Crystal	Symmetry	System	Method	Remark	Result
rutile TiO₂	P4₂/mnm	zinc incorporated on the titanium sublattice, charge 0, atom: O with 1 O at 1.48 Å and 2 Ti at 1.98 to 2.13 Å, 2.9 Å from the defect	r2SCAN meta-GGA	-	O Bader charge q (ground state) -0.63 e; Δq_Bader(O) relative to the pristine bulk 0.54 e
bixbyite In₂O₃	Ia-3	tellurium incorporated on the oxygen sublattice, q = +2	r2SCAN meta-GGA	-	net Bader charge of one oxygen atom located 2.0 Å from the centre of the defect -1.19 e; net Bader charge of one indium atom located 2.6 Å from the centre of the defect 1.69 e; In Bader charge averaged over 2 atoms located 2.8 Å from the center of the defect 1.81 e; net Bader charge of one oxygen atom located 3.1 Å from the centre of the defect -1.28 e; O Bader charge averaged over 2 atoms located 3.2 Å from the center of the defect -1.28 e; Bader charge on a single In atom at 3.3 Å from the defect centre, the lower of 2 distinct values there 1.85 e
HfZrO₄	Pc	vacancy–vacancy defect pair (Va_O–Va_O), polar orthorhombic, plane-by-plane Hf/Zr (001) stacking, charge q = -2, at the O position with 2 bonds to Hf (d = 2.04–2.13 Å) and 1 to Zr (d = 2.17 Å) and that with 2 bonds to Hf (d = 2.13–2.25 Å) and 2 to Zr (d = 2.13–2.26 Å)	r2SCAN meta-GGA	the vacancy's electrons may be shared out unevenly	net Bader charge of one oxygen atom located 3.4 Å from the centre of the defect -1.35 e; net Bader charge of one oxygen atom located 3.6 Å from the centre of the defect -1.37 e; net Bader charge of one oxygen atom located 3.7 Å from the centre of the defect -1.34 e; net Bader charge of one oxygen atom located 4.7 Å from the centre of the defect -1.33 e; net Bader charge of one oxygen atom located 5.2 Å from the centre of the defect -1.31 e
InGaZnO₄	P2/m	vacancy–aluminum defect pair (Va_O–Al_Ga), row-ordered Ga/Zn, charge state 0, at the O site coordinated by 2 Ga (1.88–2.15 Å) and 2 Zn (1.97 Å)	r2SCAN meta-GGA	the vacancy's electrons may be shared out unevenly	net Bader charge of one oxygen atom located 1.8 Å from the centre of the defect -1.46 e; O Bader charge averaged over 2 atoms located 1.9 Å from the center of the defect -1.45 e; net Bader charge of one gallium atom located 2.2 Å from the centre of the defect 1.30 e; Zn Bader charge averaged over 2 atoms located 2.3 Å from the center of the defect 1.02 e; net Bader charge of one oxygen atom located 3.0 Å from the centre of the defect -1.45 e; Ga Bader charge averaged over 2 atoms located 3.4 Å from the center of the defect 1.92 e
α-cristobalite SiO2(101) with 4.9 single silanols per nm²	-	surface O atom (bonded to Si, and to Hf of the adsorbate; 0.3 Å below the adsorbate-free surface's top heavy atom) beside the adsorbed product of the step O-HfCl3* + H2 → O-HfHCl2* + HCl (earlier: HfCl4 binds at O-H and loses Cl as HCl), coverage 0.61 per nm²	r²SCAN on r²SCAN+rVV10 geometries	the product may have lower forms	ground-state QTAIM charge of O -1.43 e; Bader charge of O with the core hole (hole charge included) -0.82 e
distorted cubic TaN(100) without adsorbates	-	O atom (bonded to Ta of the surface) of reacted O3 (split into 3 × O (on Ta)), 0.65 nm⁻² coverage	r²SCAN on r²SCAN+rVV10 geometries	the thin slab distorts; the surface is metastable, as it has a lower form; other products may be lower	ground-state QTAIM charge of O -0.95 e; Bader charge of O with the core hole (hole charge included) -0.62 e; gain in QTAIM electron population of the adsorbate due to the core hole (exaggerates the charge transfer) 0.70
hydroxyl-terminated α-Al₂O₃(0001) at a bridging OH coverage of 15.3 nm⁻²	-	O atom (in Cl3MoO; bonded to Mo) of the adsorbed product of the step O-H* + MoOCl4 → O-MoOCl3* + HCl, 0.73 nm⁻² coverage	r²SCAN on r²SCAN+rVV10 geometries	the product may have lower forms; less sure, as electrons probably drifted into a level that the hole pulls down	Bader charge of O with the core hole (hole charge included) -0.50 e; gain in QTAIM electron population of the adsorbate due to the core hole (exaggerates the charge transfer) 0.37
fluorinated wurtzite ZnO(10-10), with 11.9 F per nm²	-	surface O atom (bonded to H and 2 Zn; 1.7 Å below the adsorbate-free surface's top heavy atom) beside reacted HCOOH (split into CHO2 (on Zn) and H (on O)), 0.75 nm⁻² coverage	r²SCAN on r²SCAN+rVV10 geometries	the surface is metastable, as it has a lower form; other products may be lower	ground-state QTAIM charge of O -1.28 e; Bader charge of O with the core hole (hole charge included) -0.84 e
monoclinic HfO2	P21/c	Ba on Hf's site, charge -2, atom: O with 2 Hf at 1.94 to 2.04 Å and 1 Ba at 2.40 Å, 2.4 Å from the defect	r2SCAN meta-GGA	-	O Bader charge q (ground state) -1.27 e; Δq_Bader(O) relative to the pristine bulk 0.02 e
Si(100)-(2×1):H,OH with one of each on every dimer and all OH along the same edge of the row	-	surface O atom (bonded to Si; accepting an H bond from N, accepting an H bond from O; level with the adsorbate-free surface's top heavy atom) beside reacted Sn(NMe2)4 (split into C6H19N3Sn (with H from the slab, on Si) and C2H6N (on Si)), 0.85 nm⁻² coverage	r²SCAN on r²SCAN+rVV10 geometries	other products may be lower	ground-state QTAIM charge of O -1.51 e; Bader charge of O with the core hole (hole charge included) -0.89 e
clean Si-Co-Si trilayer-terminated CoSi₂(111)	-	O atom (bonded to S, and to Si of the surface; one of 2 alike) of intact adsorbed SO2, 0.91 nm⁻² coverage	r²SCAN on r²SCAN+rVV10 geometries	-	ground-state QTAIM charge of O -1.32 e; Bader charge of O with the core hole (hole charge included) -0.83 e; gain in QTAIM electron population of the adsorbate due to the core hole (exaggerates the charge transfer) 0.60
4H-SiC(0001), with one H on each top Si atom	-	O atom (in HO2; bonded to H and O) of reacted O3 (split into OH (with H from the slab, on Si) and HO2 (with H from the slab, on Si)), coverage 1.02 per nm²	r²SCAN on r²SCAN+rVV10 geometries	other products may be lower; less sure, as electrons probably drifted into a level that the hole pulls down	Bader charge of O with the core hole (hole charge included) -0.43 e; gain in QTAIM electron population of the adsorbate due to the core hole (exaggerates the charge transfer) 0.39
adsorbate-free Ge(100) with buckled Ge-Ge dimers in a p(2×2) arrangement	-	O atom (in CO; bonded to C) of reacted Mo(CO)6 (split into C5MoO5 (on Ge) and CO (on Ge)), 0.78 nm⁻² coverage	r²SCAN on r²SCAN+rVV10 geometries	other products may be lower	ground-state QTAIM charge of O -1.07 e
(010)-oriented monoclinic ZrO₂ between two (001)-oriented TiN electrodes with O added at an areal density of 5.5 nm⁻²	-	O atom (bonded to 3 Zr at 2.08 to 2.24 Å and 1 La at 2.34 Å; bonded to the added La; 4.6 Å into the monoclinic ZrO2(010) from the electrode's outer plane) at La on Zr's site (2.8 Å into the monoclinic ZrO2(010) from the electrode's outer plane) in a stack	r2SCAN meta-GGA	one small model of the interface; includes a wider rearrangement of the stack	ground-state QTAIM charge of O -1.34 e; screening charge (electrons gained) on the core-hole atom in bands within roughly 1 eV of E_F 0.00
rutile SnO₂	-	nickel incorporated on the tin sublattice, q = 0	r2SCAN meta-GGA	-	O Bader charge averaged over 6 atoms located 1.9 Å from the center of the defect -1.12 e; Sn Bader charge averaged over 2 atoms located 3.1 Å from the center of the defect 2.57 e; O Bader charge averaged over 4 atoms located 3.6 Å from the center of the defect -1.28 e; Sn Bader charge averaged over 3 atoms located 3.7 Å from the center of the defect 2.58 e; O Bader charge averaged over 2 atoms located 4.6 Å from the center of the defect -1.28 e; net Bader charge of one tin atom located 4.8 Å from the centre of the defect 2.58 e
RhSi	Pnma	O migration by the interstitial mechanism, at the highest saddle for diffusion in three dimensions, O next to 2 Si and 2 Rh	r2SCAN meta-GGA	-	partial charge on oxygen from Bader analysis -1.47 e; O Bader volume 9.3 Å3
hydroxylated monoclinic ZrO2(-111), with 4.5 bridging OH per nm²	-	surface O atom (bonded to 2 H and Zr; donating 2 H bonds to O; 0.6 Å above the adsorbate-free surface's top heavy atom) beside reacted HCOOH (split into CHO2 (on Zr) and H (on O)), coverage 0.75 per nm²	r²SCAN on r²SCAN+rVV10 geometries	other products may be lower	ground-state QTAIM charge of O -1.32 e; Bader charge of O with the core hole (hole charge included) -1.06 e
an extra O atom in amorphous W2C	-	in one cell, at the most stable site, with nearby atoms W 2.04, W 2.07, W 2.09, W 2.10 Å away	r2SCAN meta-GGA	a learned potential made the glass	AIM charge of O -1.24 e; O partial volume (approx.) 7.4 Å3; maximum atomic displacement in the host (occurring for W) 0.40 angstrom
WC	P-6m2	interstitial oxygen (Oᵢ) diffusion, at the highest-energy saddle point for 3D diffusion, O coordinated by 1 C and 1 W	r2SCAN meta-GGA	-	partial charge on oxygen from Bader analysis -1.14 e; O Bader volume 7.0 Å3
TiN(111) covered by 2/3 ML O + 1/3 ML OH, both on the N sites that continue the bulk lattice	-	surface O atom (bonded to 3 Ti; accepting an H bond from N; 0.1 Å below the adsorbate-free surface's top heavy atom) beside intact adsorbed NMe3, 1.08 nm⁻² coverage	r²SCAN on r²SCAN+rVV10 geometries	an idealized termination; the hole is probably overscreened in this small cell	Bader charge of O with the core hole (hole charge included) -0.82 e
amorphous HfO2 between Ru(0001) electrodes	-	O atom (bonded to 3 Hf at 2.02 to 2.15 Å; 1.6 Å from the defect's centre; 3.1 Å into the amorphous HfO2 from the electrode's outer plane) at an O vacancy (2.2 Å into the amorphous HfO2 from the electrode's outer plane) in a stack	r2SCAN meta-GGA	one small model of the interface; the stack has a lower, rebuilt form; includes a wider rearrangement of the stack	ground-state QTAIM charge of O -1.36 e; screening charge (electrons gained) on the core-hole atom in bands within roughly 1 eV of E_F -0.01
bare NiSi(010), in the setting Pnma, whose b is the shortest axis	-	O atom (bonded to 2 Si of the surface) of reacted N2O (split into N2 (on Ni) and O (on Si)), coverage 0.89 per nm²	r²SCAN on r²SCAN+rVV10 geometries	the thin slab distorts; the surface is metastable, as it has a lower form; other products may be lower	ground-state QTAIM charge of O -1.60 e; Bader charge of O with the core hole (hole charge included) -0.98 e; gain in QTAIM electron population of the adsorbate due to the core hole (exaggerates the charge transfer) 0.41
gaseous butylphosphonic acid (BuPO3H2)	-	O atom (bonded to P), free molecule	r²SCAN on r²SCAN+rVV10 geometries	-	ground-state QTAIM charge of O -1.48 e; Bader charge of O with the core hole (hole charge included) -0.80 e
clean IrO₂(110) surface	-	surface O atom (bonded to 2 Ir; level with the surface's top heavy atom; one of 6 alike)	r²SCAN on r²SCAN+rVV10 geometries	the thin slab distorts	ground-state QTAIM charge of O -0.77 e; Bader charge of O with the core hole (hole charge included) -0.61 e